Calculated properties

r2SCAN+rVV10 predicts that Y7In3N2 [I4/mmm] has an energy of formation of -1.08 eV per atom.